First-principles data

With GGA-PBEsol, we obtain for the band of the antisymmetric Mo-O stretch of O bonded to Mo (one mode per cell) at the reacting site after the step Ge-H* + MoO2Cl2 → Ge-MoO2Cl* + HCl on Ge(111) with each topmost Ge atom capped by a single H (1.2 nm² supercell) (remark: the product may have lower forms) an average length of the stretching bonds of 1.691 Å. Calculations on an isolated neutral Ta–Hg atom pair (lowest electronic state found, head-on collision, vs. center-of-mass energy) with scalar-relativistic PBE0 (remark: not checked against measurements; lacks spin-orbit coupling, which matters here) yield a classical turning point at 1 eV of 2.306 Å, a classical turning point at 3 eV of 2.096 Å, a classical turning point at 10 eV of 1.823 Å, a classical turning point at 30 eV of 1.552 Å and a classical turning point at 100 eV of 1.260 Å. Calculations on an In atom (bonded to 5 O; 3.60 Å from the defect) at an O vacancy with one H 4.1 Å away (charge +1; as H on metal; the missing O was bonded to 2 Ga and 1 Zn; the metals nearest to the vacant site are Zn at 2.0 Å, Ga at 2.5 Å, Ga at 3.3 Å, In at 3.6 Å and In at 3.7 Å) in amorphous InGaZnO4 of low density (4.75 g/cm³) with HSE06 on r²SCAN geometries (remark: such values missed their lab check, which had only other elements; a learned potential made the glass; includes a lasting rearrangement of the glass) yield a ¹¹⁵In NQCC (C_Q) of 92 MHz. With rev-vdW-DF2, we obtain for Ta_1 on clean ZrN(100) (remark: the same calculation in r2SCAN+rVV10 missed its lab check on metal adatoms; the program warned about an electronic state) an energy change on adsorbing an isolated atom on the surface (negative if bound) of -4.793 eV. Calculations on the Sn–Sn complex (Sn_Hf–Sn_Hf) in monoclinic HfO2 (No. 14) (charge -1, spin 1/2, about C1 symmetry, nucleus: O with 2 Hf at 2.02 to 2.10 Å and 1 Sn at 2.09 Å, 2.09 Å from the atom with the most spin) with r²SCAN on HSE06 geometries (remark: this charge is never the stable one; in a test radical the isotropic part was over 25% off the all-electron value) yield an isotropic hyperfine parameter a for ¹⁷O of -64.6 MHz and an axial component of the ¹⁷O hyperfine tensor, (A∥ − A_iso)/2 of -8.56 MHz. With PBEsol on HSE06 geometries, we obtain for a Re-for-Si substitution (Re_Si) in β-Si3N4 (No. 176) (charge +2, spin 1/2, about Cs symmetry, nucleus: N with 2 Si at 1.79 Å and 1 Re at 1.87 Å, 1.87 Å from the atom with the most spin) a ¹⁴N Fermi contact hyperfine constant of 2.05 MHz, a ¹⁴N dipolar HFCC A_dip (A∥ = A_iso + 2A_dip) of 8.18 MHz, a ¹⁴N NQCC of -1.38 MHz and a local spin population from Voronoi analysis of 0.159 electrons. Calculations on a C atom (bonded to 4 C) of intact adsorbed dicobalt hexacarbonyl tert-butylacetylene on bare C54-TiSi2(001) (coverage 0.64 per nm²) with PBEsol ΔSCF on r²SCAN+rVV10 geometries (remark: not checked against measurements; the thin slab distorts; the surface is metastable, as it has a lower form; partly dissociated, with a bond stretched by over 18%; a charge-transfer final state, so the main line may lie higher) yield a core-level C 1s binding-energy shift (relative to C bonded to 4 C in gaseous CCTBA, after adding the adsorbate-free surface's work function) of -2.17 eV. Calculations on the Ca–Ge complex (Ca_Al–Ge_Al) in α-Al2O3 (charge +2, spin 1, about C1 symmetry, nucleus: Al with 6 O at 1.80 to 2.19 Å, 2.19 Å from the atom with the most spin) with PBEsol on HSE06 geometries yield a quadrupole coupling constant CQ(²⁷Al) of -6.79 MHz and a local spin population from Voronoi analysis of -0.002 electrons. Calculations on the reaction Ir(EtCp)(cod)* → Ir(EtCp)* + cod* on Ir(111) precovered with 3.7 CO per nm² (1.61 nm² cell, cod: 1,5-cyclooctadiene) with harmonic transition-state theory on RPBE//rev-vdW-DF2 (remark: the barrier may be too high, as the path starts above the reactants' lowest state; a lower path, on which other bonds change too, may exist; DFT didn't follow the whole path; may be too fast, as any rise to the separated fragments isn't counted) yield a base-10 logarithm of the reaction probability per incident gas molecule at 300 °C, if not blocked by the layer of -34.0. Calculations on the reaction Ru(PhEt)(chd)* → Ru(cyclo[C(CH2CH2)CHCHCHCHCH])(chd)* + H* on Ru(10-15) precovered with 1.2 PhEt per nm² (1.69 nm² cell, PhEt: ethylbenzene, chd: 1,3-cyclohexadiene) with harmonic transition-state theory on rev-vdW-DF2 (remark: this method missed its lab check on clean surfaces' barriers; may be too fast, as any rise to the separated fragments isn't counted) yield a base-10 logarithm of the reaction probability per incident gas molecule at 300 °C, if not blocked by the layer of 0.0. With PBE0-D3(BJ) on r²SCAN+rVV10 geometries, we obtain for the reaction Si-O + H2 → Si-H + H-O of one molecule with one Si-O bond in amorphous Hf2Si2O5N2 (at one 1.64 Å bond picked for a low transition state, with the attacked Si bonded to 3 O and 1 N, and the leaving O to 1 Si and 2 Hf at angles of 90° and 138° to the bond) (remark: not checked against measurements; a learned potential made the glass; the search is unsure in glasses with a metal) a reactant complex energy with respect to the isolated molecule and the empty glass of -0.04 eV. Calculations on the reaction O-H* + SnI4 → O-SnI3* + HI (first ligand exchange) on hydroxylated cubic bixbyite In2O3(111) with 3.4 bridging OH groups per nm² (surface cell area 1.78 nm²) with rev-vdW-DF2//r²SCAN+rVV10 (remark: r2SCAN+rVV10 missed its lab check on barriers; a lower path may exist; the saddle may be that of another motion) yield an Ea (relative to the adsorbed state) of 1.34 eV, a ΔETS with reactants at infinite separation as reference of 0.07 eV, a reverse reaction barrier measured from an intermediate of 0.29 eV and a ΔE‡_overall, largest rise from any state to a subsequent one, desorption step included of 1.53 eV. With r²SCAN+rVV10//rev-vdW-DF2, we obtain for the reaction TaH2(NH3)Cp2* → TaH2(NH2)Cp2* + H* on N-terminated ε-TaN(10-11) (remark: this method puts whole depositions too far uphill; an adsorbate's ring lies on the surface, and has nearly left its metal) an energy change of the surface reaction, each species adsorbed on its own of -1.44 eV. With LDA on r²SCAN+rVV10 geometries, we obtain for an orthorhombic (Pca2_1) Hf0.5Zr0.5O2(001) ferroelectric capacitor with N-terminated TiN(111) electrodes at zero bias (8 cation planes thick, ordered alloy, rock-salt TiN strained to fit the film, abrupt single-domain model, polarization counted from cubic fluorite, with 1 O added for each outermost cation at its top interface, at the bottom electrode) (remark: the same calculation in r2SCAN+rVV10 missed its lab check; an electrode reconstructed; sensitive to spin; includes any change in the interface's bonding) a change in electron barrier height on polarisation reversal (pointing away from the electrode minus towards it) of -2.07 eV. With rev-vdW-DF2//r²SCAN+rVV10, we obtain for the etch step (*F)(*PF)GaF2 → the surface without it + GaF3(g) (GaF3 leaving; once the site has reacted with 3 F2) on GaP(110) at zero adsorbate coverage (surface unit cell of 1.25 nm²) (remark: not checked against measurements; it's only for a move to another site; the saddle may be that of another motion) an E_act of 0.57 eV, a reverse barrier from the adsorbed products of 0.62 eV and a max_(i<j) (Ej − Ei) along the reaction path, including desorption of 1.62 eV. Calculations on MoBr adsorbed on Si-terminated Mo3Si(110) precovered with 14.8 Si per nm² (1.35 nm² cell) with RPBE//rev-vdW-DF2 (remark: the same calculation in rev-vdW-DF2 missed its lab check on clean surfaces; the surface itself rearranges; the layer has a lower arrangement that the search missed) yield a reaction energy of formation from solid molybdenum, gaseous HBr and gaseous H2 of -1.15 eV and an adsorption energy relative to that on the clean surface (positive = destabilized) of -0.40 eV.